| Compound | Space group | System | Functional | Result |
|---|---|---|---|---|
| Ba₄Ta₂S₉ | C2/c, #15 | neutral vacant Ta site | DFT-r2SCAN | ΔM_tot per vacancy 1 μB |
| Ba₃TiO₅ | P4/nmm, #129 | - | DFT-r2SCAN | E_form -3.02 eV per atom |
| Tl₂Ti₄O₉ | C2/m, #12 | - | DFT-HSE06 | theoretical bandgap 3.82 eV |
| CuMg₃₀GaV₁₆O₇₂ | P3, #143 | - | DFT-r2SCAN | volume per atom 9.9 Å³ per atom |